Q: What does DFT-r2SCAN give for KAgTa2O6 (R32)?
A: The magnetization M is 0.00 Bohr magnetons per atom.

Task: estimate the DFT-HSE06 result for Au2SbS2 (C2/m).
Answer: computed E_g 1.24 eV

Q: What does an independent-particle absorption spectrum (r2SCAN+rVV10, shifted to HSE06's gap) give for CsLu3As2Se2 (R-3m) (gap: HSE06, wavelength: 800, thickness: 500)?
A: The computed offset of the absorption edge above E_g is 1.38 eV, the spread in the absorption edge across light polarizations is 0.12 eV, the linear absorption coefficient at a wavelength of 800 nm is 0.00 per μm, the theoretical maximum solar cell efficiency for a film 500 nm thick is 3.6 %, the index of refraction n for 800 nm light is 3.31 and the birefringence value (Δn) at λ = 800 nm is 0.265.

Task: estimate the DFT-r2SCAN result for Zr2Ni3Ge (P63/mmc).
Answer: calculated density 8.31 g/cm^3, decomposition energy (negative if stable) 100 meV/atom, cohesive energy 5.42 eV atom⁻¹ and density of states at the Fermi level 0.76 per eV per atom

Q: What does DFT-r2SCAN give for AlTi3CN3 (Pm-3m)?
A: The bulk modulus B is 280 GPa.

Task: estimate the DFT-r2SCAN result for CrSeI (Pmmn).
Answer: volume 29.0 A^3/atom

Task: estimate the DFT-PBE result for B19 MoIr.
Answer: computed E_g 0.00 eV
As measured, it has a band gap of 0 eV (a metal, no gap).

Q: What does DFT-PBE give for ThFe8Al4 (I4/mmm)?
A: The computed E_g is 0.00 eV.

Q: What does DFT-r2SCAN give for CaEuRu4P4 (P4/mmm)?
A: The magnetization M is 0.68 Bohr magnetons per atom.

Task: estimate the r2SCAN+U result for Fe5Si3O12 (R-3c).
Answer: bulk modulus B 163 GPa

Task: estimate the DFT-r2SCAN result for LiMn2O4 (Fd-3m).
Answer: maximum local magnetic moment 2.14 μ_B and J_s 0.89 T

Q: What does DFT-r2SCAN give for AlSbOF4 (Cc)?
A: The volume is 14.4 A^3/atom.